When tetragonal YbNi₄As₂ (P4₂/mnm, tetragonal) is calculated with DFT (r2SCAN) (remark: doubtful), the density of states within about 0.4 eV of the Fermi level is 1.909 states/eV per atom.
When hexagonal HfTaNb₄N₆ (P-6m2, hexagonal) is calculated with DFT (r2SCAN), the density of states within about 0.4 eV of the Fermi level is 0.230 states/eV per atom.